DFT results

| Formula | Space group | Case | Method | Surface energy per unit area [J/m2] | measured |
|---|---|---|---|---|---|
| Ga2Al2Sb3As | P-4m2 | (001) surface | r2SCAN | 0.77 | - |
| SiC | No. 223 | (111) slab | r2SCAN | 1.63 | SiC (phase not stated): mean surface energy = 2.8 J/m² (ceramic) |